1. monoclinic HfO$_2$ (P2$_1$/c, No. 14), N-Ti pair (N$_{\mathrm{i}}$–Ti$_{\mathrm{Hf}}$), net spin moment: 1 μB for charge -2, 0 μB for charge -3, metastable defect configuration for charge -2: HSE06 + one-dimensional multiphonon theory (remark: one charge is never the lowest (negative U); the same atoms are lower as another defect; such values missed their lab check badly, and real capture can be far faster) direct multiphonon capture cross-section at 300 K (electron capture at charge -2) 2e-23 cm², direct multiphonon capture cross-section at 450 K (electron capture at charge -2) 3.7e-22 cm², direct multiphonon capture coefficient at 300 K (electron capture at charge -2) 1.8e-16 cm³/s, activation energy of the capture cross-section near 300 K (electron capture at charge -2) 0.18 eV
2. non-crystalline HfO$_2$ layer over a non-crystalline InGaZn$_4$O$_7$ underlayer, O atom (bonded to 1 H at 0.96 Å, 2 Zn at 2.10 to 2.14 Å and 1 In at 2.28 Å; bonded to the added H; 2.5 Å into the amorphous InGaZn4O7 from the interface) at an O vacancy with added 2 H (charge +4; 1.0 Å into the amorphous InGaZn4O7 from the interface) in a stack: HSE06 ΔSCF (remark: atoms' shifts narrowly missed their lab check; one small model of the interface; includes a wider rearrangement of the stack; the passivant doesn't stay bonded at the defect) core-level O 1s binding-energy shift (relative to the mean line inside the amorphous InGaZn4O7 without the defect) 2.18 eV
3. a-In-Ga-O (cation ratio In:Ga = 1:1), In atom (bonded to 5 O; 3.39 Å from the defect) at an O vacancy holding one H (charge +1; as H on metal; the missing O was bonded to 2 In and 2 Ga; nearest metals Ga at 2.1 Å, In at 2.2 Å, Ga at 2.4 Å, In at 2.9 Å and In at 3.4 Å): HSE06 on r2SCAN geometries (remark: such values missed their lab check, which had only other elements; a learned potential made the glass; the structure isn't a minimum in HSE06) quadrupole coupling C_Q of ¹¹⁵In -129 MHz
4. Mg_4 on clean Ge(100)-p(2×2) with buckled dimers, lowest-energy isomer identified, without surface reaction: rev-vdW-DF2 (remark: the same calculation in r2SCAN+rVV10 missed its lab check; an atom lies within the surface; the flat form isn't level) binding energy per atom against isolated adatoms (positive if bound) 0.06 eV, energy per atom relative to the bulk metal -0.19 eV, binding energy per atom against free atoms (positive if bound) 1.57 eV, energy to split into adsorbed clusters of 2 and 2 atoms 0.07 eV
5. ferroelectric o-phase (Pca21) Hf$_{0.5}$Zr$_{0.5}$O$_2$ (001) layer between two grounded Ti-terminated TiN (111) contacts, 8 cation planes thick, ordered alloy, rock-salt TiN strained to fit the film, abrupt single-domain model, polarization counted from cubic fluorite, with 1/2 H added for each outermost cation at its top interface, polarized away from the top interface, planes counted from the interface that the polarization points away from: r2SCAN+rVV10 (remark: not checked against measurements; the film became distorted at an interface) mean cation Bader charge in cation plane 7 2.54 e, mean cation Bader charge in cation plane 8 1.96 e
6. amorphous InGaZnO4 (cooled at 3 K/ps), O atom (bonded to 2 In, 1 Ga and 1 Zn; 2.67 Å from the defect) at an O vacancy with one H 2.3 Å away (charge -1; as H on metal; the missing O was bonded to 2 In and 1 Ga; the metals nearest to the vacant site are Ga at 1.4 Å, In at 1.8 Å, In at 2.2 Å, Ga at 3.3 Å and Zn at 3.5 Å): r²SCAN (remark: such values missed their lab check; a learned potential made the glass; metals trap two of the electrons, and in HSE06 such forms are almost never as stable as charge +1) quadrupole coupling C_Q of ¹⁷O -3.44 MHz, field-gradient asymmetry η 0.45
7. diamond cubic Si (Fd-3m), Al on Si's site next to Sb on Si's site, in its lowest form at each charge: DD-r2SCAN lowest principal value of the elastic dipole (positive if it expands the crystal) (charge 0) 9.5 eV, middle principal value of the elastic dipole (positive if it expands the crystal) (charge 0) 10.4 eV, highest principal value of the elastic dipole (positive if it expands the crystal) (charge 0) 10.4 eV
8. reaction RuCp2* → Ru(Cp)* + (Cp)* on Ru(10-15) precovered with 8.9 O per nm², slab area 1.69 × 10⁻¹⁴ cm² per cell: harmonic transition-state theory on optB88-vdW//rev-vdW-DF2 (remark: the same calculation in rev-vdW-DF2 missed its lab check on clean surfaces' barriers; the layer has a lower arrangement that the search missed; the layer rearranges into a higher form than its reference, and a lower one may exist; the search may have missed a lower arrangement of the layer; may be too fast, as any rise to the separated fragments isn't counted) log10 of the reaction probability per collision from the gas (300 °C, if the layer doesn't block it) 0.0